| Compound | Space group | System | Method | Remark | Result |
|---|---|---|---|---|---|
| Zr₂TcRu (3 3 1) surface | Fm-3m | - | r²SCAN | - | work function 3.92 eV |
| Co2HfGa | Fm-3m | (331) surface | r²SCAN | - | work function 3.88 eV |
| InAsTe3 | P21/m | - | HSE | - | volume 38.2 Å³ per atom |
| Rb₃Pt₂Hg₇ | I4/mmm | - | r2SCAN+rVV10 | - | formation energy -0.24 eV per atom |
| Gd₂Ni₂Zn | P4/mbm | - | r²SCAN | - | volume 19.0 Å³ per atom |
| AgAuO2 | P21/c | - | r²SCAN | - | bulk modulus 79 GPa |
| ThAuAl₂ (0 1 0) surface | Cmcm | - | r²SCAN | - | surface energy 1.00 J/m² |
| Nd₃Ir | Pnma | - | r2SCAN+rVV10 | 4f levels left out | calculated band gap 0.00 eV |